{"compound": "rhombohedral FeV₃Hf₂", "space_group": "R-3m, #166", "system": "Ta substitutional on Hf, site fraction 1/8", "method": "DFT-HSE06", "DOS near EF (about ±0.4 eV) [states/eV per atom]": 0.604}
{"compound": "G-phase Al₁₂Mn", "method": "HISS", "DOS near EF (about ±0.4 eV) [states/eV per atom]": 0.204}